Simulation summary

compound & symmetry & case & theory & remark & result \\
\hline
Al6P2As3Sb & Cm & - & SCAN & - & directionally averaged hole effective mass (harmonic mean) 0.343 mₑ \\
Ca4O8PbSn & P2/m & - & DFT-PBE & doubtful & directionally averaged hole effective mass (harmonic mean) 2.483 mₑ \\
MgTe & F-43m & - & PBE+D3 & - & directionally averaged hole effective mass (harmonic mean) 0.422 mₑ \\
MoS3Se3W2 & Cm & - & PBE+D3(BJ) & - & directionally averaged hole effective mass (harmonic mean) 0.751 mₑ \\
Al7As4Ga2InSb6 & Pm & - & DFT-r2SCAN & - & directionally averaged hole effective mass (harmonic mean) 0.200 mₑ; mixing energy relative to In4GaAs2Sb3 and Al4GaAs2Sb3 in the Cm structure 3.079 meV/atom \\
LiNaSe2 & P3m1 & - & revPBE & doubtful & directionally averaged hole effective mass (harmonic mean) 1.127 mₑ \\
Bi4Cl4S3Se & Pm & - & PBE+D3(BJ) & - & directionally averaged hole effective mass (harmonic mean) 0.817 mₑ \\
Al2PSb & P-4m2 & - & r2SCAN+D3(BJ) & - & directionally averaged hole effective mass (harmonic mean) 0.262 mₑ \\
SnGeSi2O8 & C2 & - & PBE+D3(BJ) & - & directionally averaged hole effective mass (harmonic mean) 2.734 mₑ; mixing energy relative to SnSiO4 and GeSiO4 in the C2221 structure 1.250 meV/atom \\
Cs2SnBr2ClI3 & Fmm2 & - & DFT-PBE & doubtful & directionally averaged hole effective mass (harmonic mean) 0.840 mₑ \\
Ag8Cl10LiNa & P-1 & - & RPBE & doubtful & directionally averaged hole effective mass (harmonic mean) 1.387 mₑ \\
GeS2Se2Sn & Pm & - & SCAN & doubtful & directionally averaged hole effective mass (harmonic mean) 0.555 mₑ \\
In2Al3P4As & Imm2 & - & DFT-PBE & - & directionally averaged hole effective mass (harmonic mean) 0.394 mₑ \\
Al2In3P5 & Imm2 & - & DFT (LDA) & - & directionally averaged hole effective mass (harmonic mean) 0.384 mₑ \\
As4CdGe2Mg & I-4 & - & DFT-r2SCAN & - & directionally averaged hole effective mass (harmonic mean) 0.136 mₑ; frequency of the highest optical mode at Γ in the computed cell 294.5 cm^-1; mixing energy relative to CdGeAs2 and MgGeAs2 in the I-42d structure -1.133 meV/atom \\
AlB2N4Sc & Pm & - & DFT (LDA) & - & directionally averaged hole effective mass (harmonic mean) 1.697 mₑ \\
BiI6Sb & R3 & - & PBE+D3(BJ) & - & directionally averaged hole effective mass (harmonic mean) 1.352 mₑ; modulus of rigidity (Hill average) 6.98 GPa; E_Hill 17.50 GPa; frequency of the highest optical mode at Γ in the computed cell 151.3 cm^-1; mixing energy relative to BiI3 and SbI3 in the R-3 structure 0.328 meV/atom; Hill-averaged Poisson ratio 0.254 \\
O3SnZn & C2/m & - & DFT (LDA) & doubtful & directionally averaged hole effective mass (harmonic mean) 1.637 mₑ \\
InS & P63/mmc & sheet, 2 layers & DFT (LDA) & - & directionally averaged hole effective mass (harmonic mean) 2.459 mₑ \\
In2TeSe & R3m & - & r2SCAN+D3(BJ) & - & directionally averaged hole effective mass (harmonic mean) 0.140 mₑ \\
AgAuNa6O4 & Cmmm & - & WC & - & directionally averaged hole effective mass (harmonic mean) 4.029 mₑ \\
2H-MoTe2 & - & 2D sheet, 1L & DFT (LDA) & - & directionally averaged hole effective mass (harmonic mean) 0.668 mₑ \\
Cd3Mg4Te8Zn & R3m & - & DFT-PBEsol & - & directionally averaged hole effective mass (harmonic mean) 0.256 mₑ; modulus of rigidity (Hill average) 13.57 GPa; E_Hill 36.50 GPa; stiffness matrix element C11 61.56 GPa; stiffness matrix element C12 30.51 GPa; stiffness matrix element C13 26.54 GPa \\
CrSiTe3 & R-3 & 2D sheet, 1L & vdW-DF-cx & - & directionally averaged hole effective mass (harmonic mean) 0.275 mₑ; maximum local spin moment 3.104 μB \\
BiO6Pb2S6Sb3 & P1 & - & LAK & - & directionally averaged hole effective mass (harmonic mean) 1.633 mₑ \\
Sb2OTe2 & C2/m & sheet, 2 layers & PBE+D3 & - & directionally averaged hole effective mass (harmonic mean) 0.497 mₑ \\
Br3ClIn4 & Cm & - & revTPSS & - & directionally averaged hole effective mass (harmonic mean) 0.368 mₑ \\
InGaSe2 & P-3m1 & - & PBEsol+D3(BJ) & - & directionally averaged hole effective mass (harmonic mean) 0.117 mₑ \\
Hf3La4O14Ti & R-3m & - & DFT-PBE & - & directionally averaged hole effective mass (harmonic mean) 0.715 mₑ \\
alpha-PtO2 & P-3m1 & - & DFT-r2SCAN & - & directionally averaged hole effective mass (harmonic mean) 2.348 mₑ \\
2H-SnS2 & P-3m1 & sheet, 4 layers & r2SCAN+D3(BJ) & - & directionally averaged hole effective mass (harmonic mean) 2.295 mₑ \\
Al2Ga4S3Se3 & Cm & - & r2SCAN+rVV10 & - & directionally averaged hole effective mass (harmonic mean) 0.473 mₑ \\